First-principles data

According to r²SCAN+rVV10, an unsupported (111) nanosheet comprising 5 cationic layers of orthorhombic Pca21-HfO2 (polar axis: c, surface substitution: one O by 2 F, substitutions per face: 4, cell area: 45 Å²) (remark: not checked against measurements; the k-mesh can miss a band edge) has an ionization potential of the positively poled surface of 8.21 eV, an ionization energy (IE) at the face with negative polarization charge of 9.60 eV, an E_vac − E_CBM at the positive polar face of 4.05 eV, a depth of the conduction band minimum below the vacuum level of the negative polar face of 5.43 eV and a calculated bandgap energy (counting any surface states) of 4.16 eV. At the r²SCAN+rVV10 level, a free-standing (110) slab of monoclinic (P21/c) ZrO2 with 8 cation layers (HF uptake: 3 per 39 Å² per face) (remark: the same calculation in HSE06 missed its lab check; sensitive to the arrangement of H; the k-mesh can miss a band edge) shows an average bulk-referenced IP of the two surfaces of 8.01 eV. According to r²SCAN+rVV10, a freestanding (11-20)-oriented α-Ga2O3 (corundum structure, R-3c) film 7 cation layers thick (clean slab, indexed to a 5.0 × 5.0 × 13.4 Å bulk cell) (remark: not checked against measurements; the k-mesh can miss a band edge) has an ionization energy averaged over both surfaces of 7.43 eV, an E_vac − E_CBM averaged over both faces of 4.97 eV and a calculated bandgap energy (counting any surface states) of 2.46 eV. According to one-shot HSE06 on r²SCAN+rVV10 orbitals and geometries, an unsupported (011) nanosheet comprising 6 cationic layers of orthorhombic Pca21-Hf0.5Zr0.5O2 (polarization along c, alternating Hf and Zr planes, 1×2 supercell, 1 O²⁻ moved from the negative to the positive surface per 75 Å² cell) (remark: this method missed its lab check; the k-mesh can miss a band edge) has a bulk-based ionization potential (IP) of the positive polar face of 7.17 eV and a depth of the bulk valence band maximum below the vacuum level of the negative polar face of 6.89 eV. According to one-shot HSE06 on r²SCAN+rVV10 orbitals and geometries, a self-supporting (101)-cut sheet of tetragonal anatase (I41/amd) TiO2 made up of 4 layers of cations (2 by 1 cell, top and bottom faces each with 2 × (O removed, NH put in its place) per 39 Å² cell) (remark: this method missed its lab check; sensitive to the arrangement of H; the k-mesh can miss a band edge) has an average bulk-referenced IP of the two surfaces of 7.14 eV.